First-principles data

RbVI3 (space group P63/mmc), on the lattice of CsVI3
functional: PBEsol+SOC
largest spin moment on one atom: 2.619 μB
largest orbital moment on one atom, in size: 0.030 μB
lab value: unstrained RbVI3 (P63/mmc): ordered moment 1.4 μB (for V, extrapolated to 0 K)